Simulation summary

| Crystal | Space group | Method | Density of states within about 0.4 eV of the Fermi level [states/eV per atom] | Energy of mixing from Ti2MnRh2AuGa2 and Ti2MnRh2AuAl2 in the P-4m2 structure [meV/atom] |
|---|---|---|---|---|
| Al1 Au2 Ga3 Mn2 Rh4 Ti4 | Fmm2, No. 42 | GGA-PBEsol | 0.480 | 0.280 |